With optB88-vdW//rev-vdW-DF2, we obtain for the step in which adsorbed H2O and adsorbed I react to give adsorbed HI and adsorbed OH on Mo(321) (remark: not checked against measurements) a reaction energy E_rxn, non-interacting separate adsorbates of 0.71 eV.
With harmonic transition-state theory on RPBE//rev-vdW-DF2, we obtain for the bond scission of adsorbed CHCHO that gives C2H2* and O* on ruthenium (10-11) a log₁₀ of the forward rate constant kf (s⁻¹) at 200 °C of 7.0, a log₁₀ of the forward rate constant kf (s⁻¹) at 300 °C of 8.1, a log₁₀ of the forward rate constant kf (s⁻¹) at 400 °C of 8.8 and a log10 of the site-normalized backward rate constant in s⁻¹ at unit coverages, 300 °C of -1.4.
With r²SCAN-D4//ωB97X-D3(BJ), we obtain for the gas-phase dissociative electron attachment e⁻ + Si(SiMe3)Cl3 → SiCl3⁻ + SiMe3 (remark: not checked against measurements) a thermochemical threshold at 0 K of 0.61 eV.
Calculations on one NH3 molecule in amorphous SiO2 of ordinary density, built by bond switching (at one cell's bottleneck, in a ring of 9 Si and 9 O atoms, centred 2.46 Å from the nearest atom of the undisturbed glass, closest contact H to O 2.33 Å) with transition-state theory on r²SCAN+rVV10 (remark: not checked against measurements; the glass is a bond-switching model; may hold only below about 10^1 Pa; uncertain by an order of magnitude or more; a real film may be far more permeable) yield a log10 P at 25 °C for that cell (dilute-gas permeability P in mol/(m·s·Pa)) of -17.3.
Calculations on an O atom (bonded to 2 Ga and 1 Zn; 2.87 Å from the defect) at an O vacancy holding one H (charge -1; as H on metal; the missing O was bonded to 1 In, 2 Ga and 1 Zn; nearest metals Zn at 1.8 Å, In at 2.2 Å, Ga at 2.4 Å, Ga at 3.1 Å and Zn at 3.4 Å) in amorphous In-Ga-Zn oxide (In:Ga:Zn = 1:2:1) with DFT-r2SCAN (remark: not checked against measurements; a learned potential made the glass; it may ionize in a larger cell; metals trap two of the electrons, and in HSE06 such forms are almost never as stable as charge +1; without the cell's charged background, about 0.2 eV higher per unit of positive charge; with the core hole its sign may differ) yield an initial-state chemical shift of the O 1s binding energy from its mean in the defect-free film of 0.26 eV and a defect-induced initial-state shift in the O 1s binding energy of the same atom of 0.17 eV.
Calculations on the aqueous cleavage of the Si-Si bond of Si(SiH3)F2-SiH3 (a cluster model of silicon) by F⁻ with NH4⁺ (3 further explicit waters, etchant at 1 mol/L, its parts already together, associative path) with ωB97M-V/SMD//B3LYP-D4 (remark: this method missed its lab check) yield a gas-phase ΔEel part of the activation Gibbs energy at 25 °C of 160.5 kJ/mol, a continuum solvation contribution to the Gibbs energy of activation at 25 °C of -95.1 kJ/mol, a ZPE correction to the activation free energy at 25 °C of -4.2 kJ/mol, a ΔH‡_thermal (25 °C, excl. ZPE) of -0.6 kJ/mol and an entropic component of the activation free energy (−TΔS, 25 °C) of 0.9 kJ/mol.
With LAK, we obtain for Au3 Zn1 (Cmce, orthorhombic) (DFT structure at the r2SCAN level, a axis longest and c shortest) a resistivity–mean free path product for transport along a, constant-λ approximation of 17.7 ×10⁻¹⁶ Ω m², a ρ₀λ product along b (constant mean free path approximation) of 15.9 ×10⁻¹⁶ Ω m², a product of bulk resistivity and electron mean free path for current along c, with constant mean free path of 16.5 ×10⁻¹⁶ Ω m² and a constant-mean-free-path ρλ (harmonic mean over the three principal axes) of 16.7 ×10⁻¹⁶ Ω m².
Calculations on an O atom (in a molecule with no bond to the surface; bonded to H and O; accepting an H bond from O, donating an H bond to O; one of 2 alike) of intact adsorbed H2O2 on Al2O3 (amorphous, 7.2 surface OH per nm²) (coverage 0.90 × 10¹⁴ cm⁻²) with PBEsol ΔSCF on r²SCAN+rVV10 geometries (remark: not checked against measurements; one small patch, and a learned potential made the glass; the surface is metastable, as it has a lower form; less sure, as electrons probably drifted into a level that the hole pulls down) yield an O 1s CLS vs. gaseous H2O2 (O site bonded to H and O) of -2.40 eV.
Calculations on silicon-doped tetragonal-phase Hf0.5Zr0.5O2 (P42/nmc), doping level 6.25% of cation sites (εxx = εyy = 0% referred to the polar phase's (001) plane, this phase's own lowest-energy orientation, one SQS realization, Hf15Zr15Si2O64) with DFT-r2SCAN (remark: the same calculation in r2SCAN+rVV10 missed its lab check; the monoclinic phase is strongly distorted; the tetragonal cell is distorted, and is tetragonal only on average) yield a total energy minus that of the monoclinic film of 8.3 meV per formula unit.
With r²SCAN on HSE06 geometries, we obtain for Ge_Si-C_i in Si-I (charge -1, spin 1/2, about Cs symmetry, nucleus: C with 3 Si at 1.76 to 1.80 Å, part of the defect, 1.76 Å from the atom with the most spin) a spin density integrated over the atom's Voronoi cell of 0.017 electrons.
With transition-state theory on optB88-vdW//r²SCAN+rVV10, we obtain for the reaction NMe3 → C3H9N* (in which the surface's N-Si bond parts; NMe3 = trimethylamine) on amorphous Si3N4 with 4.3 NH2 and 4.3 NH per nm² (1.16 nm² cell, gas at 10 Pa) (remark: r2SCAN+rVV10 missed its lab check on sticking probabilities; its edge-sharing tetrahedra may be unusually reactive; one patch of a glass that a learned potential made; other bonds change too; the product can fall back, so it assumes a further step that takes 1 s; the slab has a lower form) a log10 of the net rate per site in s⁻¹ at 150 °C, ignoring competing reactions of -9.0, a log10 of the net rate per site in s⁻¹ at 250 °C, ignoring competing reactions of -9.4, a log10 of the net rate per site in s⁻¹ at 350 °C, ignoring competing reactions of -10.1 and a log10 of the net rate per site in s⁻¹ at 450 °C, ignoring competing reactions of -10.6.
With ωB97M-V//r²SCAN+rVV10, we obtain for BCl3 adsorbed on amorphous HfO2 with 6.7 OH per nm² (coverage 0.84 per nm², intact) (remark: not checked against measurements; one small patch, and a learned potential made the glass; a bond of the surface opens) a binding energy to the surface (negative if bound) of -2.25 eV.
Calculations on the gas-phase reaction (SiCl3)2O⁻ → SiCl3OSiCl2⁻ + Cl (parent molecule: hexachlorodisiloxane) with ωB97M-V//ωB97X-D3(BJ) (remark: not checked against measurements) yield a reaction energy for dissociation at 0 K of 2.45 eV.
With r²SCAN+rVV10, we obtain for the reaction Zr(acac)* + F* + Sn(acac)2(g) → Zr(acac)2* + SnF(acac)(g) at a top Zr atom (originally bonded to 6 F) on β-phase ZrF4(-111) (in-plane supercell area: 1.80 nm2) (remark: not checked against measurements) a reaction energy of the ligand's uptake of -0.22 eV.
With DFT-HSE06, we obtain for W_In-Zn_Ga in Ga1 In1 O4 Zn1 (P2/m, monoclinic) (ordered-cation model, ground-state structure for each q) (remark: not checked against measurements) a ΔV_rel (q = +2, EF = EV) of 9.9 Å³, a relaxation volume for q = +2, EF at the CBM of 17.3 Å³, a sensitivity of the defect formation energy to biaxial tensile strain in the (001) plane, charge state +2, electron chemical potential at the VBM of 159 meV/% and a strain coefficient of the formation energy for uniaxial stress along [100], tension positive, charge state q = +2, EF = VBM of 1 meV/%.
Calculations on the gas-phase dissociative ionization e⁻ + Nb(NtBu)(OH)3 → Nb(OH)3 + NtBu⁺ (rearranged) + 2 e⁻ with PBE0-D3(BJ)//ωB97X-D3(BJ) (remark: not checked against measurements; a ground state's spin is unsure) yield a thermochemical threshold at 0 K of 11.65 eV.